freestanding (001)-oriented monoclinic ZrO2 (P21/c) thin film with a thickness of 6 cation layers, (2×1) slab cell, clean, 1 Nb-for-Zr and 1 N-for-O substitutions per 54 Å² surface unit cell, dopants in the subsurface cation layer (second from the surface) | r2SCAN on r2SCAN+rVV10 geometries (remark: the same calculation in r2SCAN+rVV10 missed its lab check) | segregation energy relative to the film centre, negative if favourable: -0.192 eV per Nb